Q: What does PBEsol + Kubo-Greenwood give for F randomly substituted for Ru in Ru (P6_3/mmc, hexagonal) (N_defects/N_sites = 3.1/100, static ions, directional average) (remark: many defects may have changed form on relaxing)?
A: The residual resistivity is 24.8 μΩ cm and the residual resistivity per defect concentration is 7.9 μΩ cm per % of sites.